| compound | space group | theory | maximum zone-centre vibrational frequency of the computational cell [cm-1] |
|---|---|---|---|
| AgCu₃Ir | Cm | PET-OMat-S (machine-learned potential) | 248.0 |
| BaGe₂NiRu | F222 | MACE-MPA-0 (machine-learned potential) | 241.5 |